Computed values

r2SCAN gives CrPd8Au2 (space group No. 12) a states at the Fermi level per eV per atom of its element (Cr 3d) of 1.69, a states at the Fermi level per eV per atom of its element (Pd 4d) of 1.13 and a states at the Fermi level per eV per atom of its element (Au 5d) of 0.25.
r2SCAN predicts that HgSiF6 (space group No. 148) has an energy above hull of 0.0 meV/atom, a cohesive energy of 4.04 eV/atom, a density of 5.71 g/cm³ and a formation energy with spin-orbit coupling of -2.730 eV/atom.
HSE06 predicts that Gd(SeO3)Br (space group No. 62) has a computed least direct gap of 5.58 eV.
r2SCAN predicts that La4RhInGe4 (space group C2/m) has a volume of 24.9 Å³ per atom.
r2SCAN predicts that YSc3P3 (space group No. 198) has a shear modulus of 41.2 GPa, a Young's modulus of 108 GPa, a Poisson ratio of 0.31, a density of 3.97 g/cm³, a hydrostatic bulk modulus of 97.6 GPa and a universal anisotropy index of 0.43.
r²SCAN+rVV10 gives C12H9NO4S2 (space group No. 2) a computed band gap of 3.81 eV.
r2SCAN predicts that YRhAs (space group No. 189) has a colour CIELAB (L*) of 71, a colour CIELAB (a*) of 0.00, a colour CIELAB (b*) of 2 and a colour CIELAB (C*) of 2.
r2SCAN predicts that NbSi (space group No. 62) has a states at the Fermi level per eV per atom of its element (Nb 4d) of 0.88 and a states at the Fermi level per eV per atom of its element (Si 3p) of 0.12.